Simulation summary

Compound, Symmetry, Method, Remark, Result, experiment
orthorhombic UBi₂, "Pnma, no. 62", PBEsol+SOC, -, electronic density of states near the Fermi level (within about 0.4 eV) 1.936 states/eV per atom; largest atomic spin magnetic moment 1.758 μ_B; largest absolute orbital contribution to an atom's magnetic moment 2.744 μ_B, "UBi2 (Cu2Sb type, P4/nmm): ordered moment 2.1 μB (for U, neutron diffraction)"
MnCo5Tl6, Cmmm, DFT (r2SCAN), doubtful: it relaxed to a cell whose proportions differ from the given one's by over 8%, electronic density of states near the Fermi level (within about 0.4 eV) 0.601 states/eV per atom; degree of spin polarisation around EF -42.22 %; largest atomic spin magnetic moment 4.146 μ_B, -